Computed values

Q: What does r²SCAN+rVV10 give for bilayer Nb2Se (remark: this method failed a lab check: work of separation)?
A: The work of separation is 0.541 J/m².

Q: What does r²SCAN+rVV10 give for tetragonal Fe2B(001) with an orthorhombic TiSi(210) overlayer?
A: The work of separation is 4.06 J/m², the shortest distance across is 2.06 Å and the contact potential is -0.80 eV.